## amorphous SiO₂ with a methylated surface, used as a model of SiOCH, having 2.8 Si-CH₃ and 1.4 OH per square nanometer, reaction [CHO2]* + Ru(EtCp)2 → EtCp* + [CHO2]Ru(EtCp) (Ru(EtCp)2 = bis(ethylcyclopentadienyl)ruthenium) at a full inhibitor layer of HCOOH (bound by HCOOH + OH* → CHO2* + H2O; 1.4 per nm²), less one molecule per cell,, 1.45 nm² cell, gas at 10 Pa
transition-state theory on optB88-vdW//r2SCAN+rVV10 results
remark: not checked against measurements; from a constrained structure, not a true saddle; one patch of a glass that a learned potential made; the slab may have a lower form; with estimated vibrations
log10 of the forward rate constant from the adsorbed state (s⁻¹) at 250 °C: -17.9